## Al2O3/As-terminated GaAs(001), As dangling bond (backed by two Ga) (charge -1; 0.5 Å into the GaAs from the interface; nearest its centre are As at 0.0 Å, Ga at 2.4 Å and Ga at 2.5 Å) in a stack
PBEsol on HSE06 geometries results
remark: atoms' shifts narrowly missed their lab check; one small model of the interface
initial-state As 3d XPS shift produced by the defect at a single atomic site 3.9 Å from its center: -0.23 eV
initial-state As 3d XPS shift produced by the defect at a single atomic site 4.0 Å from its center: -0.23 eV
average initial-state As 3d BE shift due to the defect for 2 atoms 4.1 Å from its center: -0.21 eV
initial-state O 1s XPS shift produced by the defect at a single atomic site 4.1 Å from its center: -0.25 eV

## antipolar Pbca phase of ZrO2 with 6.25% cation-site Sc and 3.12% anion-site H substitution, stress-free, one quasi-random Zr30Sc2O62H2 cell
r2SCAN+rVV10 results
remark: not checked against measurements
energy above the polar orthorhombic phase (Pca2_1): -12.1 meV per formula unit

## Ga2O3 with an amorphous structure, O atom (bonded to 3 Ga; 3.25 Å from the defect) at interstitial H (charge +1; as a hydroxyl; nearest metals Ga at 2.3 Å, Ga at 2.4 Å, Ga at 2.4 Å, Ga at 2.5 Å and Ga at 2.9 Å)
r²SCAN results
remark: not checked against measurements; a learned potential made the glass; without the cell's charged background, about 0.2 eV higher per unit of positive charge; with the core hole its sign may differ
O 1s BE shift (initial state only) vs. mean O BE of the defect-free film: -0.34 eV
initial-state O 1s core-level binding energy shift relative to the same atom in the defect-free structure: 0.10 eV

## boron diffusion along the Σ5 (210)[001] symmetric tilt grain boundary in fcc iridium
r²SCAN results
remark: this method missed its lab check
total activation energy for diffusion along [001]: 1.54 eV
total activation energy for diffusion along [1-20]: 2.02 eV
activation energy in the easiest direction minus the bulk value: -0.86 eV
activation energy in the easiest direction minus the bulk value, plus the segregation energy: -2.71 eV

## α-cristobalite SiO2(101) with 4.9 single silanols per nm², band of the O-H stretch of hydrogen-bonded OH bonded to Si (the higher in wavenumber of 2 such; one mode per cell) at the reacting site after the step Si-O-H* + HfCl4 → Si-O-HfCl3* + HCl (earlier: SiCl4 binds at O-H and loses Cl as HCl, then H2O replaces the grafted group's Cl with OH, releasing HCl (three times)), 1.6 nm² cell
r2SCAN+rVV10 results
remark: such values missed their lab check in r2SCAN+rVV10; the product may have lower forms; rough for a hydrogen-bonded group
Morse-corrected vibrational frequency: 3343 cm⁻¹

## dissociation of adsorbed N2H4 into adsorbed NH2NH and H on Rh(111) at an EtCp precoverage of 1.9 nm⁻², 1.57 nm² cell
r2SCAN+rVV10//rev-vdW-DF2 results
remark: the same calculation in rev-vdW-DF2 missed its lab check on clean surfaces' barriers; the slab's lower magnetic state isn't used
activation barrier relative to the adsorbed reactant: 0.80 eV
transition-state energy relative to the separately adsorbed products: 1.22 eV

## amorphous In-Ga-O with In:Ga = 1:1, O atom (bonded to 1 In and 2 Ga at 1.85 to 2.25 Å), defect-free, quenched sample 6
HSE06 on r2SCAN geometries results
remark: such values missed their lab check; a learned potential made the glass
oxygen-17 quadrupolar coupling C_Q: 5.25 MHz

## Aurivillius-phase strontium bismuth tantalate (Cmc2_1), Cr interstitial defect (Cr(i))
r²SCAN results
net atomic charge of Cr from Bader analysis, defect charge state +6: 2.20 e
net atomic charge of Cr from Bader analysis, defect charge state +5: 2.09 e
net atomic charge of Cr from Bader analysis, defect charge state +4: 1.96 e
net atomic charge of Cr from Bader analysis, defect charge state +3: 1.76 e
net atomic charge of Cr from Bader analysis, defect charge state +2: 1.61 e
net atomic charge of Cr from Bader analysis, defect charge state +1: 1.52 e

## aluminum arsenide (F-43m), Mg_Al at the Al core of the 30° Shockley partial dislocation, Burgers vector 1/6⟨112⟩, line along ⟨110⟩, glide plane (111), core structure: glide set, with its core atoms paired along the line, one defect per 16.1 Å of line
r²SCAN results
Mg nearest-neighbour distance at the dislocation core (q = +1): 2.49 Å
Löwdin Q(Mg), core site, charge state +1: 1.43 e
separation between the most favourable binding site and the centre of the dislocation core in charge state +1: 0.6 Å
excess Voronoi volume, in the undecorated dislocation core, of the lowest-energy site for defect charge +1: 1.9 %

## Si(100)-(2×1), with one OH and one H on each dimer, and every OH on the same side of the row, reaction O-H* + O-GaMe2* → (O)2GaMe* + CH4 (later ligand exchange; following O-H* + GaMe3 → O-GaMe2* + CH4; the grafted Ga is bonded to one O and one OH of the surface), 1.18 nm² cell
r2SCAN+rVV10 results
remark: its k-points omit Γ, so the gap may be too wide
post-reaction slab LUMO (vs. vacuum, any volatile product removed): -3.09 eV

## Si3H8* → SiH3SiH2SiH2* + H* on Si-terminated PtSi(011) (b < a < c) with 5.1 F nm⁻² preadsorbed, 1.58 nm² cell
harmonic transition-state theory on r2SCAN+rVV10//rev-vdW-DF2 results
remark: the same calculation in rev-vdW-DF2 missed its lab check on clean surfaces' barriers
log10 of the reverse rate coefficient in s⁻¹ per surface site at 300 °C, for unit coverages of the reacting species: 8.9

## bare GaN(10-10), C atom (bonded to H, 2 C and Ru; C-C 1.42 to 1.52 Å, C-Ru 2.23 Å; one of 2 alike) of intact adsorbed RuCp2, coverage 1.01 per nm²
PBEsol ΔSCF on r2SCAN+rVV10 geometries results
remark: its lab check passed, but had no case like this; partly dissociated, with a bond stretched by over 18%
EB(C 1s) (adsorbate-free surface E_vac = 0, calibrated to one experimental line): 289.02 eV

## reaction Ni(EtCp)2* + H* → Ni(EtCp)* + EtCpH* on Al-terminated Ni2Al3(10-11), EtCpH: 1-ethylcyclopentadiene
optB88-vdW//rev-vdW-DF2 results
remark: the same calculation in rev-vdW-DF2 missed its lab check; the path may rise further; only an estimate, as no saddle converged
transition-state energy relative to the separately adsorbed reactants: 1.04 eV

## reaction Ru(cymene)(chd)* → Ru(cymene)* + chd* on Ru(0001) precovered with 5.7 NH per nm², 1.59 nm² cell, chd: 1,3-cyclohexadiene, cymene: p-cymene
optB88-vdW//rev-vdW-DF2 results
remark: the same calculation in rev-vdW-DF2 missed its lab check on clean surfaces' barriers; the barrier may be too high, as the path starts above the reactants' lowest state
activation barrier relative to the adsorbed reactant: 2.59 eV
apparent activation energy relative to the gas-phase reactant: 1.20 eV

## monoclinic HfO2 (P21/c), interstitial Ag, charge 0, spin 1/2, about C1 symmetry, nucleus: O with 4 Hf at 2.06 to 2.38 Å and 1 Ag at 2.32 Å, 2.32 Å from the atom with the most spin
HSE06 results
remark: this charge is never the stable one
principal component of A(¹⁷O) with the smallest absolute value: -38.1 MHz
¹⁷O principal hyperfine coupling constant (middle by magnitude): -38.1 MHz
¹⁷O HFC principal value Aii (greatest in magnitude): -66.0 MHz
core contribution to the ¹⁷O Fermi contact term: 7.06 MHz

## amorphous In-Zn-O with In:Zn = 1:2, O atom (bonded to 1 In and 3 Zn at 1.96 to 2.28 Å), defect-free, quenched sample 6
r²SCAN results
remark: such values missed their lab check; a learned potential made the glass
oxygen-17 quadrupolar coupling C_Q: -1.29 MHz
electric field gradient asymmetry parameter: 0.81

## amorphous In-Ga-Zn-O (In:Ga:Zn = 2:1:3), Zn atom (bonded to 4 O at 1.93 to 2.01 Å), defect-free, quenched sample 6
HSE06 on r2SCAN geometries results
remark: such values missed their lab check; a learned potential made the glass
C_Q (e²qQ/h) of ⁶⁷Zn: 16.3 MHz

## amorphous In-Zn oxide (In:Zn = 2:1), O atom (neighbours Zn at 1.98 Å (which has 4 O), In at 2.17 Å (5 O), In at 2.21 Å (6 O), In at 2.32 Å (6 O); 2.87 Å from the defect) at interstitial H (charge -1; as H on metal; nearest metals In at 1.8 Å, Zn at 2.2 Å, Zn at 2.5 Å, In at 2.7 Å and In at 3.0 Å)
LAK on r2SCAN geometries results
remark: such values missed their lab check; a learned potential made the glass; usually not the lowest form at this charge; includes a lasting rearrangement of the glass; the sign means little, as η is near 1
oxygen-17 quadrupolar coupling C_Q: -2.40 MHz
electric field gradient asymmetry parameter: 0.77

## reaction SiCl4* → SiCl3* + Cl* on Si-terminated CoSi2(111) precovered with 3.4 acac per nm², 1.49 nm² cell, acac: acetylacetonate
harmonic transition-state theory on r2SCAN+rVV10//rev-vdW-DF2 results
remark: the same calculation in rev-vdW-DF2 missed its lab check on clean surfaces' barriers; the layer has a lower arrangement that the search missed; the barrier may be too high, as the path starts above the reactants' lowest state; the surface itself rearranges; counts from the reactant's rearranged layer; the top may be too high, as its layer is in a higher form than the reactant's; the barrier may be too low, as DFT didn't follow the whole path; may be too fast, as any rise to the separated fragments isn't counted
log₁₀ of the reaction probability per gas-surface collision at 300 °C, without blocking by the layer: -19.8

## CH_ad → Cad + H_ad on Al/Co-terminated CoAl(110)
harmonic transition-state theory on rev-vdW-DF2 results
remark: this method missed its lab check on barriers
log10 of the reverse rate coefficient in s⁻¹ per surface site at 300 °C, for unit coverages of the reacting species: 4.0

## K_Ba–V_O co-doped perovskite BaTiO3 (2 K_Ba and 1 V_O in 8 formula units), lowest arrangement found, stress-free, space group Cm, pseudocubic axes a ≤ b ≤ c, single domain at 0 K and fixed strain
r2SCAN+rVV10 with PBEsol's Born charges and ε∞ results
remark: this method missed its lab check; the cell is polar, so this may be a frozen ferroelectric's response
minimum principal static relative permittivity: 20.9
second-largest eigenvalue of the total (electronic + ionic) dielectric tensor: 43.9
maximum principal static relative permittivity: 60.7

## H_O-substituted α-Ga2O3 (R-3c) at an H fraction of 1.04% on the O site, 6.5×10²⁰ cm⁻³, periodic array of neutral dopants, at the undoped r2SCAN lattice, no spin-orbit coupling
r²SCAN results
remark: the same calculation in HSE06 missed its lab check
theoretical carrier-induced bandgap shift at matched electron density (undoped host, uniform neutralising background): -0.009 eV
Drude effective mass of the pure host with as many conduction electrons on a homogeneous positive background: 0.373 m_e
intraband plasma frequency of the pure host at equal electron doping with a homogeneous neutralizing background: 1.55 eV

## initially unpassivated GaAs(110) with oxygen adsorbed to an areal density of 4.4 atoms/nm², reaction O(g) → O(surface), 1.35 nm² cell
rev-vdW-DF2//r2SCAN+rVV10 results
remark: r2SCAN+rVV10 missed its lab check on metals; a rebuilt layer, which a real surface needn't reach
mean energy change of the reaction on going from zero to this coverage: -5.58 eV

## tetragonal rutile tin dioxide, La replacing Sn (La(Sn)), charge -1, no free-carrier scattering, averaged over directions
r2SCAN + T-matrix and Boltzmann transport results
remark: this method missed its lab check on dopants that give free carriers; the defect's scattering is probably a little low
lattice heat conductivity for 1 × 10¹⁷ defects per cubic centimetre at 300 K: 47.1 W m⁻¹ K⁻¹
lattice thermal conductivity κL (300 K, 1e18 defects/cm³): 46.7 W m⁻¹ K⁻¹
κL at 300 K with 1 × 10¹⁹ defects/cm³: 43.7 W m⁻¹ K⁻¹
κL at 300 K with 1 × 10²⁰ defects/cm³: 30.2 W m⁻¹ K⁻¹
lattice thermal conductivity (LTC) with 1 × 10^21 defects/cm^3 at T = 300 K: 11.6 W m⁻¹ K⁻¹

## P adsorbed on Si-terminated TaSi2(10-12), 1.0 P atoms/nm², most stable site
r2SCAN+rVV10 on rescaled rev-vdW-DF2 geometries results
remark: the same calculation in rev-vdW-DF2 missed its lab check on pure metals
P chemisorption energy (gas ref. PH3 − 3/2 H2, exothermic negative): -1.40 eV

## bare molybdenum (110) substrate, band of the Al-C stretch of CH3 bonded to Al (one mode per cell) at the reacting site after the step AlMe3 → AlMe2* + Me*, 1.1 nm² cell
r2SCAN+rVV10 results
remark: the product may have lower forms
average length of the stretching bonds: 1.960 Å
interatomic force constant along the bond axis, from the Cartesian Hessian: 11.0 eV/Å²

## 5-atom bismuth cluster on the bare (0001) face of β-Si3N4, unreacted with the surface
rev-vdW-DF2 results
remark: the same calculation in r2SCAN+rVV10 missed its lab check; the surface is metastable, as it has a lower form
total energy difference, heaped or upright configuration minus flat-lying configuration: 0.48 eV

## cubic zinc sulfide, vacancy on the S sublattice (V(S)), net spin 1 μB at charge +1 and 0 μB at charge 0
HISS results
remark: one charge is never the lowest (negative U)
configuration coordinate displacement ΔQ for the +1/0 transition: 9.79 amu^½ Å
largest single-atom relaxation between charge states +1 and 0: 0.64 Å

## Cu in place of one Si atom 3.4 Å below the Si/Ti-terminated TiSi(210) surface, axes b < c < a
r2SCAN+rVV10 on rescaled rev-vdW-DF2 geometries results
remark: the same calculation in rev-vdW-DF2 missed its lab check on pure metals
formation energy of substitutional Cu on the Si site (referenced to the elemental solids): 1.41 eV
energy change on moving the impurity to this site from an equivalent site 5.0 Å below the surface: 0.04 eV

## N-terminated ε-TaN(10-11) with one Ta atom 0.9 Å below the surface replaced by Zn
rev-vdW-DF2 results
vertical offset of Zn above the highest atoms of the clean substrate: -1.11 Å
off-centre displacement of the zinc atom: 0.29 Å
nearest-neighbor Zn–N distance: 2.05 Å
nearest-neighbor Zn–Ta distance: 2.68 Å
net charge on zinc (Bader partitioning): 0.42 e
maximum relaxation distance of any host atom: 1.15 Å

## GaAl7N8 (Cm), B on Al's site, an ordered alloy, on the 4b site with 4 N neighbours at a mean 1.89 Å
r²SCAN results
boron displacement from the lattice site in the +1 charge state: 0.54 Å

## 4H-silicon carbide, Si antisite on the C site adjacent to Sc replacing Si (Si(C)–Sc(Si)), in its lowest form at each charge
HSE06 results
remark: its two charges lie on unlike sites or axes; one charge is only metastable; not checked against measurements
(0/+) charge transition level above the VBM: 0.90 eV
rate of change with pressure of ET − EV for the (+1/0) level: 32 meV/GPa
pressure coefficient of the depth of the (+1/0) charge transition level below the conduction band edge: -30 meV/GPa